BN(110) surface in F-43m, No. 216, 19.1 Å slab, cut between atomic planes 1.28 Å apart, with B and N outermost on both sides, reconstructed in a cell of 2.55 × 7.22 Å, for the outermost N atom by r2SCAN -> Bader charge -2.26 e, shortest N-B distance 1.456 Å
α-Al2O3 in R-3c, No. 167, substitutional Pd impurity at the Al site, charge -1, spin 1, about C3 symmetry, nucleus: O with 4 Al at 1.85 to 1.99 Å, 4.77 Å from the atom with the most spin, mean of 3 alike by HSE06 -> isotropic ¹⁷O hyperfine coupling a -1.25 MHz, axial ¹⁷O hyperfine coupling b (A∥ = a + 2b) -0.46 MHz, quadrupole coupling eQVzz/h of ¹⁷O 2.78 MHz, field-gradient asymmetry η 0.45, net spin on the atom (in its Voronoi cell) 0.005 electrons, net p spin on the atom (in its PAW sphere) 0.003 electrons
GaAs in F-43m, ordered alloy with Al on 1 of 8 Ga sites, neutral Ga7AlAs8 cell of symmetry F-43m, in shear on (111) along [11-2], other stresses relaxed by r2SCAN -> shortest Ga-As distance (among the unstrained crystal's neighbours, at the highest stress) 2.44 Å, longest Ga-As distance (among the unstrained crystal's neighbours, at the highest stress) 2.58 Å, shortest Al-As distance (among the unstrained crystal's neighbours, at the highest stress) 2.44 Å, longest Al-As distance (among the unstrained crystal's neighbours, at the highest stress) 2.55 Å
ferroelectric LiTaO3, substitutional Se impurity at the O site by HSE06 (remark: the host's gap is unsure) -> transition level above valence band (+4/+2) 2.38 eV, transition level below conduction band (+4/+2) 3.04 eV, transition level above valence band (+2/0) 2.96 eV, transition level below conduction band (+2/0) 2.47 eV
reaction Si2H6* → SiH3SiH2* + H* on Si-terminated CoSi2(111) precovered with 1.3 iPr-amd per nm², 1.49 nm² cell, iPr-amd: N,N'-diisopropylacetamidinate by r2SCAN+rVV10//rev-vdW-DF2 (remark: the same calculation in rev-vdW-DF2 missed its lab check on clean surfaces' barriers) -> activation barrier from the adsorbed reactant 0.39 eV, reverse activation barrier from the separately adsorbed products 1.73 eV, energy of the transition state relative to the gas-phase reactant 0.08 eV
additional H atom in a-Ta50Si20N30, in one cell, at the highest saddle of the easiest endless path, with nearby atoms Si 1.74, Ta 1.89, Si 2.03 Å away by r2SCAN (remark: a learned potential made the glass) -> Bader charge of H -0.59 e, rough partial volume of H 1.6 Å³, largest displacement of a host atom (one of Si) 0.17 Å
non-crystalline In–Ga–Zn oxide with [In]:[Ga]:[Zn] = 3:1:1, O atom (bonded to 2 In, 1 Ga and 1 Zn; 2.56 Å from the defect) at an O vacancy holding one H (charge +1; as H on metal; the missing O was bonded to 2 In and 1 Ga; nearest metals Ga at 1.8 Å, In at 2.1 Å, In at 2.6 Å, In at 3.2 Å and In at 3.7 Å) by LAK on r2SCAN geometries (remark: such values missed their lab check; a learned potential made the glass) -> quadrupole coupling C_Q of ¹⁷O 2.24 MHz
amorphous In-Ga-Zn oxide (In:Ga:Zn = 3:2:1), Ga atom (bonded to 5 O; 3.69 Å from the defect) at interstitial H (charge -1; as a hydroxyl; nearest metals Ga at 2.4 Å, Ga at 2.5 Å, Zn at 2.5 Å, In at 2.7 Å and In at 2.7 Å) by HSE06 on r2SCAN geometries (remark: such values missed their lab check; a learned potential made the glass; it may ionize in a larger cell; metals trap two of the electrons, and in HSE06 such forms are almost never as stable as charge +1) -> quadrupole coupling C_Q of ⁷¹Ga -5.4 MHz
YAl3N4 in Cm, interstitial K, an ordered alloy by r2SCAN (remark: a lower state may be missing) -> unpaired electrons (charge +1) 0.0, unpaired electrons (charge 0) 1
bare GaN(10-10), Cl atom (in CH3AlCl; bonded to Al, and to Ga of the surface) of reacted AlMe2Cl (split into CH3AlCl (on Ga and N) and CH3 (on Ga)), coverage 1.01 per nm² by r2SCAN+rVV10 (remark: other products may be lower) -> bond length Cl-Al 2.30 Å, bond length Cl-Ga (to the surface) 2.47 Å, height above the adsorbate-free surface's top heavy atom 2.0 Å
Zr in place of one Ru atom 3.9 Å below the stepped Ru(10-15) surface by r2SCAN+rVV10 on rescaled rev-vdW-DF2 geometries (remark: the same calculation in rev-vdW-DF2 missed its lab check on pure metals) -> substitution energy (Zr taken from solid Zr, Ru returned to solid Ru) -0.66 eV
monoclinic HfO2, W–La defect pair (W(Hf)–La(Hf)), in its lowest form at each charge by DD-r2SCAN (remark: the supercell may bias an open shell's anisotropy; not checked against measurements) -> slope of the formation energy with tensile biaxial strain in the (001) plane (charge -1, Fermi level at the valence band top) -240 meV/%, slope of the formation energy with tensile strain under uniaxial stress along [100] (charge -1, Fermi level at the valence band top) -123 meV/%
NO on Cl-precovered Mo(110) (8.9 Cl/nm²), 1.12 nm² cell by optB88-vdW//rev-vdW-DF2 (remark: the same calculation in rev-vdW-DF2 missed its lab check on clean surfaces) -> adsorption energy (negative if bound) -2.18 eV, change in adsorption energy from the clean surface (positive if weaker) 1.62 eV
crystalline GaF3 in R-3c, etch reaction GaF3(s) + iPrOH(g) → GaF2(OiPr)(g) + HF(g) by rev-vdW-DF2//r2SCAN+rVV10 (remark: only r2SCAN+rVV10 has a lab check's verdict) -> overall reaction energy per atom removed 2.32 eV
amorphous indium zinc oxide with an atomic In:Zn ratio of 1:1, In atom (bonded to 6 O at 2.12 to 2.23 Å), defect-free, quenched sample 6 by r2SCAN (remark: such values missed their lab check, which had only other elements; a learned potential made the glass; the sign means little, as η is near 1) -> quadrupole coupling C_Q of ¹¹⁵In -112 MHz, field-gradient asymmetry η 0.92
amorphous Ga-Zn oxide (Ga:Zn = 5:1), O atom (bonded to 2 Ga and 1 Zn; 2.84 Å from the defect) at an O vacancy holding two H (charge 0; as two H on metals; the missing O was bonded to 3 Ga; nearest metals Ga at 1.8 Å, Ga at 2.1 Å, Ga at 2.2 Å, Ga at 3.1 Å and Zn at 3.4 Å) by r2SCAN (remark: not checked against measurements; a learned potential made the glass; with the core hole its sign may differ) -> initial-state O 1s binding-energy shift (relative to its element's mean in the defect-free film) -0.47 eV, initial-state O 1s binding-energy shift (relative to the same atom without the defect) -0.03 eV
*SiH3N(C(CH3)(NCH(CH3)2))(CH(CH3)2) → *iPr-amd + *SiH3 step on copper (111), iPr-amd: N,N'-diisopropylacetamidinate by harmonic transition-state theory on r2SCAN+rVV10//rev-vdW-DF2 (remark: the same calculation in rev-vdW-DF2 missed its lab check on barriers) -> log10 of the backward rate constant in s⁻¹ (300 °C, per site at unit coverages) 5.9, log10 of the reaction probability per collision from the gas (300 °C) 0.0
freestanding Hf0.5Zr0.5O2 membrane with (011) faces and 8 cation layers, derived from the polar oIII polymorph (Pca2_1), polar axis c, Hf and Zr in alternate planes, bare by HSE06 on r2SCAN+rVV10 geometries (remark: not checked against measurements; includes the effect of the field from its faces' net charge; it may have no barrier to the lower form; only metastable) -> excess energy per surface area (mean of both faces, relative to the crystal) 1.631 J/m², energy relative to the bulk monoclinic (P21/c) phase 543.5 meV per cation
α-cristobalite SiO2(101) with 4.9 single silanols per nm², band of the antisymmetric Hf-Cl stretch of Cl bonded to Hf (one mode per cell) at the reacting site before the step O-HfCl3* + H2Se → O-HfCl2(SeH)* + HCl (earlier: HfCl4 binds at O-H and loses Cl as HCl), 1.6 nm² cell by r2SCAN+rVV10 (remark: not checked against measurements; less sure, as it couples to atoms that were held) -> infrared intensity (per cell, field normal to the surface) 5.5 km/mol
La,Nb-codoped polar orthorhombic ZrO2 (Pca2₁) with 6.25% La and 6.25% Nb on the cation sites, (001) film at 0% biaxial strain, one quasi-random Zr28La2Nb2O64 cell, lowest unconstrained path found for polarization reversal in 32 formula units by HSE06 on r2SCAN+rVV10 geometries (remark: not checked against measurements) -> switching barrier 15.3 meV per formula unit
defective α-AlF3(01-12) surface with one AlF3 added as an ad-unit, ligand transfer F* + Ga(NMe2)3 → NMe2* + GaF(NMe2)2, which hands NMe2 to the added Al atom (originally bonded to 5 F), 1.92 nm² cell by ωB97M-V//r2SCAN+rVV10 (remark: not checked against measurements; the product has a lower form) -> reaction energy (from the separated reactants to the separated products) 0.68 eV, desorption energy of the gaseous product 2.92 eV
reaction Al(CH3)2Cl* → Al(CH3)Cl* + CH3* on Al-terminated Al3Ta(110) whose surface already holds 3.6 N(CH3)2 per nm², 1.4 nm² cell by harmonic transition-state theory on RPBE//rev-vdW-DF2 (remark: the layer rearranges into a higher form than its reference, and a lower one may exist; may be too fast, as any rise to the separated fragments isn't counted) -> log10 of the reaction probability per collision from the gas (300 °C, if the layer doesn't block it) -20.6
HfH(NH)F(ads) → HfHF(ads) + NH(ads) on mixed-terminated (Hf/N) HfN(100) by optB88-vdW//rev-vdW-DF2 (remark: the same calculation in rev-vdW-DF2 missed its lab check) -> activation barrier from the adsorbed reactant 2.31 eV
F-exchanged β-Si3N4(10-10) (initially 4.5 NH2 and 4.5 NH per nm², 3.0 NH2 per nm² replaced by F), reaction NH2(surface) + 1/2 F2(g) → F(surface) + 1/2 N2(g) + H2(g), 1.32 nm² cell by HSE06//r2SCAN+rVV10 (remark: not checked against measurements) -> mean reaction energy (from zero up to this coverage) -2.88 eV
4H-SiC in P6_3mc, No. 186, Ti–As defect pair (Ti(Si)–As(Si)), in its lowest form at each charge by DD-r2SCAN (remark: the pair may not be bound; not checked against measurements) -> lowest principal value of the elastic dipole (positive if it expands the crystal) (charge +1, Fermi level at the valence band top) 4.7 eV, middle principal value of the elastic dipole (positive if it expands the crystal) (charge +1, Fermi level at the valence band top) 13.2 eV, highest principal value of the elastic dipole (positive if it expands the crystal) (charge +1, Fermi level at the valence band top) 13.5 eV
Ge(111), with one H on each top Ge atom, etch step (*Ge)SiBr3 + HF(g) → *GeH + SiBr3F(g) (HF breaking the last Si-Ge back bond), 1.25 nm² cell by rev-vdW-DF2//r2SCAN+rVV10 (remark: r2SCAN+rVV10 missed its lab check on barriers) -> activation barrier (from the adsorbed state) 1.77 eV, transition-state energy (relative to the separated reactants) 1.56 eV, reverse barrier (from the adsorbed products) 2.35 eV
Si0.5Ge0.5(100)-(2×1), with one Cl on each dimer atom, etch step (*Si)GeCl3 + *Ge-Cl → *Si + *Ge + GeCl4(g) (GeCl4 leaving, with a neighbour's Cl; once the site has reacted with 2 Cl2), at the Ge that starts bonded to Cl at 2.18, Cl at 2.18, Cl at 2.19, Cl at 2.78 and Si at 2.53 Å, whose 2.53 Å bond breaks, 1.22 nm² cell by HSE06-D3(BJ)//r2SCAN+rVV10 (remark: includes the strain of a crowded layer; its k-points omit Γ, so the gap may be too wide; may include the relief of strain in an etched pit; one random arrangement of the alloy) -> theoretical gap of the thin slab with its surface states (after the step, with any gaseous product gone) 1.08 eV, highest occupied level of the slab (after the step, with any gaseous product gone, relative to vacuum) -6.64 eV, lowest unoccupied level of the slab (after the step, with any gaseous product gone, relative to vacuum) -5.56 eV
nitrogen vacancy with an added hydrogen atom near the interface of Si3N4 deposited on the polar faces of GaN, 3.9 Å into the GaN from interface 1, the Ga face, (0001), of GaN against Si3N4 by HSE06 (remark: one site in one model; shallow levels aren't counted; the passivant doesn't stay bonded at the defect) -> stable charge with the Fermi level at the VBM of GaN 2 e, stable charge with the Fermi level at the CBM of GaN 0.00 e
gaseous BH2(tBu), name: (tert-butyl)borane by G0W0@ωB97X-D3(BJ)//ωB97X-D3(BJ) -> binding energy of occupied level 7 (counted from the highest, with levels of like energy grouped) 15.0 eV, binding energy of occupied level 8 (counted from the highest, with levels of like energy grouped) 15.2 eV, binding energy of occupied level 9 (counted from the highest, with levels of like energy grouped) 16.9 eV, binding energy of occupied level 10 (counted from the highest, with levels of like energy grouped) 19.1 eV
amorphous indium gallium oxide with an atomic In:Ga ratio of 1:5, Ga atom (bonded to 4 O; 3.74 Å from the defect) at an O vacancy holding two H (charge +2; as one H on metal and a hydroxyl; the missing O was bonded to 3 Ga; nearest metals Ga at 1.9 Å, Ga at 1.9 Å, Ga at 3.1 Å, Ga at 3.8 Å and Ga at 3.9 Å) by r2SCAN (remark: such values missed their lab check; a learned potential made the glass) -> quadrupole coupling C_Q of ⁷¹Ga 32.0 MHz, field-gradient asymmetry η 0.55
amorphous In-Ga oxide (In:Ga = 1:2), In atom (bonded to 5 O; 3.96 Å from the defect) at an O vacancy holding one H (charge -1; as H on metal; the missing O was bonded to 2 In and 1 Ga; nearest metals Ga at 1.6 Å, In at 2.4 Å, In at 2.5 Å, Ga at 3.2 Å and Ga at 3.4 Å) by r2SCAN (remark: not checked against measurements; a learned potential made the glass; metals trap two of the electrons, and in HSE06 such forms are almost never as stable as charge +1; includes a lasting rearrangement of the glass; without the cell's charged background, about 0.2 eV higher per unit of positive charge; with the core hole its sign may differ) -> initial-state In 1s binding-energy shift (relative to its element's mean in the defect-free film) 0.34 eV, initial-state In 1s binding-energy shift (relative to the same atom without the defect) -0.05 eV
glassy GeO2, one H2O molecule, at one cell's lowest site, centred 1.74 Å from the nearest atom of the undisturbed glass, closest contact H to O 1.75 Å, at rest by r2SCAN+rVV10 (remark: a learned potential made the glass) -> harmonic wavenumber of the guest with the glass held still (7th highest mode) 390 cm-1, harmonic wavenumber of the guest with the glass held still (8th highest mode) 270 cm-1, harmonic wavenumber of the guest with the glass held still (9th highest mode) 120 cm-1